Ca-La-Zn compound Ca2La2Zn [Cmcm] by BLYP (remark: doubtful: it includes the strain energy of another functional's geometry) -> mixing energy relative to Ca4Zn and La4Zn in the I4/mmm structure 35.48 meV/atom